formula, space group, functional, result
HfTa₅C₆, P3̄m1, PBE, formation energy -0.72 eV per atom
TiTa2NbC4, Cmmm, LDA, largest Ti–ligand distance in the first coordination shell 2.173 angstrom